Simulation summary

According to r2SCAN molecular dynamics, the recoil ejection of Al from the surface of O/Al(111) at a coverage of 4.8 atoms/nm² (outward kick perpendicular to the surface on the Al atom (8 Al-Al plus 2 Al-O surface bonds, 0.70 Å below the top atom), 0.83 nm² supercell at 0 K, one trajectory after 6.754 eV recoil) has an out-of-plane kinetic energy of the aluminum atom at 7.85 fs of 6.33 eV, an out-of-plane kinetic energy of the aluminum atom at 15.95 fs of 5.93 eV, an out-of-plane kinetic energy of the aluminum atom at 22.92 fs of 5.38 eV, an out-of-plane kinetic energy of the aluminum atom at 31.96 fs of 4.34 eV, an out-of-plane kinetic energy of the aluminum atom at 42.26 fs of 3.21 eV and an out-of-plane kinetic energy of the aluminum atom at 52.21 fs of 2.36 eV.